compound	space group	system	theory	remark	result
Mg3MoN3	Cmcm	-	DFT (r2SCAN)	-	average volume per atom 11.5 Å3/atom
C10H8Br2Cl2N2Pd	P-1	at 2 GPa	r2SCAN+D3(BJ)	-	lowest zone-center optical phonon frequency (negative if imaginary) 46.63 cm^-1
Cd4ZnS5	R3m	+0.8% biaxial strain in the (0001) plane	DFT (PBEsol)	-	average volume per atom 23.9 Å3/atom
Ta4Mo3	C2/m	+1% biaxial strain in the (001) plane, other dimensions held	DFT (PBEsol)	-	theoretical Eg 0.00 eV
Fe2Ga5Ti	I4/mmm	-	PET-OMat-S (machine-learned potential)	without LO-TO splitting	maximum zone-center phonon frequency (no LO-TO splitting) 257 cm^-1
BN3Zr4	Pm-3m	at 4 GPa	hybrid DFT (HSE06)	-	average volume per atom 12.2 Å3/atom
VTe	Cmcm	-	DFT (PBEsol)	-	highest Gamma-point phonon wavenumber of the calculated cell 243.7 cm^-1; largest on-site spin moment 1.853 Bohr magnetons
BrCl14P3	I4/m	-	hybrid DFT (HSE06)	-	E_form -0.63 eV/atom
PtS2Se2V	Pm	-	HSE06+D3(BJ)	-	magnetic moment 0.17 μB/atom
Ba6O8Ti	Fm-3m	-	SevenNet-l3i5 (machine-learned potential)	-	lowest zone-center optical phonon frequency (negative if imaginary) -122.4 cm^-1
C6H16Cu2N2O12	P-1	at 1.5 GPa	HSE06+D3(BJ)	-	lowest zone-center optical phonon frequency (negative if imaginary) 53.61 cm^-1
Co2NiSi5Ti	P3m1	uniaxial strain ε = +0.8% along [11-20]	DFT (PBEsol)	-	R(589 nm) 48.87 %; refractive index at 589 nm 4.226; k at 589 nm 2.398; refractive index at 193 nm 1.650; k at 193 nm 2.743